First-principles data

With HSE06 + spin-orbit coupling, we obtain for electron carriers in SnNbF7 (space group #11) (remark: The electrons are so heavy that they may hop rather than move in bands, which the calculation assumes) a Seebeck coefficient at 900 K (doping 1e+18 per cm³) of -847 μV/K, a Seebeck coefficient at 900 K (doping 1e+19 per cm³) of -649 μV/K, a Seebeck coefficient at 900 K (doping 1e+20 per cm³) of -450 μV/K and a Seebeck coefficient at 900 K (doping 1e+21 per cm³) of -251 μV/K.

With r2SCAN+U, we obtain for MnAlIrO6 (space group #163) (temp. 600 K) (remark: metallic, and in good metals electrons carry most of the heat; the lattice part leaves out scattering by electrons, so may be too high) a lattice thermal conductivity within one 100 nm grain (a) of 4.1 W/(m K), a lattice thermal conductivity within one 100 nm grain (b) of 4.1 W/(m K) and a lattice thermal conductivity within one 100 nm grain (c) of 3.2 W/(m K).

Calculations on electron carriers in Ag2GeTe3 (space group #9) with HSE06 + spin-orbit coupling yield a Seebeck coefficient at 900 K (doping 1e+18 per cm³) of -110 μV/K, a Seebeck coefficient at 900 K (doping 1e+19 per cm³) of -222 μV/K, a Seebeck coefficient at 900 K (doping 1e+20 per cm³) of -180 μV/K and a Seebeck coefficient at 900 K (doping 1e+21 per cm³) of -78 μV/K.

Calculations on GeTe2F12 (space group #58) (temp. 300 K) with r2SCAN+rVV10 yield a lattice thermal conductivity within one 100 nm grain (a) of 0.45 W/(m K), a lattice thermal conductivity within one 100 nm grain (b) of 0.77 W/(m K) and a lattice thermal conductivity within one 100 nm grain (c) of 0.82 W/(m K).